r2SCAN+rVV10 run on pristine Pd(111), Cl atom (bonded to Mo, and to Pd of the surface; one of 2 alike) of intact adsorbed MoO2Cl2, adsorbed at an areal density of 0.95/nm² (remark: at best metastable, as a reacted form is lower) finished: bond length Cl-Mo = 2.46 Å, bond length Cl-Pd (to the surface) = 2.38 Å, height above the adsorbate-free surface's top heavy atom = 2.3 Å